{"formula": "Au3ScO6", "sg": "P-1", "xc": "r2SCAN", "mean electron effective mass [electron masses]": 2.20}
{"formula": "KPF6", "sg": "R-3", "xc": "r2SCAN", "mean electron effective mass [electron masses]": 0.62}
{"formula": "K4Tc2OCl10", "sg": "I4/mmm", "xc": "r2SCAN+rVV10", "mean electron effective mass [electron masses]": 33.00}
{"formula": "C22H14N2", "sg": "P-1", "xc": "r2SCAN+rVV10", "mean electron effective mass [electron masses]": 2.00}
{"formula": "Ta2CaLiO6F", "sg": "Imma", "xc": "r2SCAN", "mean electron effective mass [electron masses]": 0.88}
{"formula": "MnCs2Se2", "sg": "Ibam", "xc": "r2SCAN+rVV10", "mean electron effective mass [electron masses]": 0.41}
{"formula": "PuHg2CsCl8", "sg": "P-1", "xc": "r2SCAN+rVV10", "mean electron effective mass [electron masses]": 6.00}
{"formula": "wurtzite LaN", "sg": "P63mc", "xc": "r2SCAN", "mean electron effective mass [electron masses]": 0.45}
{"formula": "C12H12F6N4Si", "sg": "P-1", "xc": "r2SCAN+rVV10", "mean electron effective mass [electron masses]": 2.70}
{"formula": "HfZnN2", "sg": "R-3m", "xc": "r2SCAN", "mean electron effective mass [electron masses]": 0.60}
{"formula": "ordered Ga0.5Al0.5F2", "sg": "C2/m", "xc": "r2SCAN+rVV10", "mean electron effective mass [electron masses]": 0.75}
{"formula": "YbAtF", "sg": "P4/nmm", "xc": "r2SCAN+rVV10", "mean electron effective mass [electron masses]": 0.22}
{"formula": "In2ZnTe2Se2", "sg": "C2", "xc": "r2SCAN+rVV10", "mean electron effective mass [electron masses]": 0.16}
{"formula": "CoAsP", "sg": "P21/c", "xc": "r2SCAN", "mean electron effective mass [electron masses]": 1.20}
{"formula": "PdRaO3", "sg": "P63/mmc", "xc": "r2SCAN", "mean electron effective mass [electron masses]": 1.30}
{"formula": "RhLa3O6", "sg": "R-3", "xc": "r2SCAN", "mean electron effective mass [electron masses]": 12.00}
{"formula": "NaCu2HfCl8", "sg": "P-1", "xc": "r2SCAN+rVV10", "mean electron effective mass [electron masses]": 16.00}
{"formula": "thiospinel Rh2CoS4", "sg": "Fd-3m", "xc": "r2SCAN", "mean electron effective mass [electron masses]": 1.00}
{"formula": "C10H10Br4", "sg": "P21/c", "xc": "r2SCAN+rVV10", "mean electron effective mass [electron masses]": 1.00}
{"formula": "BaNb3O7N", "sg": "Cm", "xc": "r2SCAN", "mean electron effective mass [electron masses]": 0.95}
{"formula": "Be3YP3", "sg": "R-3", "xc": "r2SCAN", "mean electron effective mass [electron masses]": 0.46}
{"formula": "UInHgCl6", "sg": "P-31c", "xc": "r2SCAN+rVV10", "mean electron effective mass [electron masses]": 23.00}
{"formula": "C4H5N3O5", "sg": "P-1", "xc": "r2SCAN+rVV10", "mean electron effective mass [electron masses]": 6.10}
{"formula": "C19H11Cl2MnN3", "sg": "P-1", "xc": "r2SCAN+rVV10", "mean electron effective mass [electron masses]": 2.90}